PBE gives Ge₃C in #156 a minimum optical phonon frequency ω_min at the Γ point (imaginary modes negative) of 67.75 cm⁻¹.

EAM (force field) gives FeAuNi2 in Pmma a minimum optical phonon frequency ω_min at the Γ point (imaginary modes negative) of 71.66 cm⁻¹.

LDA gives CdI2-type HfS₂ (-2% biaxial strain in the (0001) plane) a minimum optical phonon frequency ω_min at the Γ point (imaginary modes negative) of 154.4 cm⁻¹.

EAM (force field) gives Pd₂Co₅ in #12 a minimum optical phonon frequency ω_min at the Γ point (imaginary modes negative) of 94.32 cm⁻¹.

LDA predicts that HfSiC₂ in #115 has a minimum optical phonon frequency ω_min at the Γ point (imaginary modes negative) of 215.1 cm⁻¹.

MACE-MPA-0 (machine-learned potential) gives GaInCdS₄ in #16 a minimum optical phonon frequency ω_min at the Γ point (imaginary modes negative) of 53.69 cm⁻¹.

PBE gives In₂PAs in #115 (at 2 GPa) a minimum optical phonon frequency ω_min at the Γ point (imaginary modes negative) of 56.67 cm⁻¹.

PBEsol predicts that TiHfPb₂O₆ in #25 (-1% biaxial strain in the (001) plane) has a minimum optical phonon frequency ω_min at the Γ point (imaginary modes negative) of 39.84 cm⁻¹.

PET-OMat-S (machine-learned potential) predicts that Zr₃HfO₈ in #25 (+3% biaxial strain in the (010) plane) has a minimum optical phonon frequency ω_min at the Γ point (imaginary modes negative) of -85.37 cm⁻¹.

SevenNet-l3i5 (machine-learned potential) gives Ga₂InYO₆ in #146 a minimum optical phonon frequency ω_min at the Γ point (imaginary modes negative) of 136.5 cm⁻¹.

GFN1-xTB (tight binding) gives Pb4SSeTe2 in Pmm2 a minimum optical phonon frequency ω_min at the Γ point (imaginary modes negative) of -156.1 cm⁻¹.

PET-MAD-S 1.6 (machine-learned potential) gives Hf2Ta3C5 in C2/m a minimum optical phonon frequency ω_min at the Γ point (imaginary modes negative) of 98.09 cm⁻¹.

LDA predicts that Ga₆La in #221 has a minimum optical phonon frequency ω_min at the Γ point (imaginary modes negative) of -78.57 cm⁻¹.

PET-OMAD-S (machine-learned potential) gives HgKNaTe₂ in #115 a minimum optical phonon frequency ω_min at the Γ point (imaginary modes negative) of 22.68 cm⁻¹.

MACE-MPA-0 (machine-learned potential) gives L12 NbRu3 in Pm-3m a minimum optical phonon frequency ω_min at the Γ point (imaginary modes negative) of 65.49 cm⁻¹.

PET-OMat-S (machine-learned potential) gives SnCd₂GeO₆ in #146 a minimum optical phonon frequency ω_min at the Γ point (imaginary modes negative) of 83.69 cm⁻¹.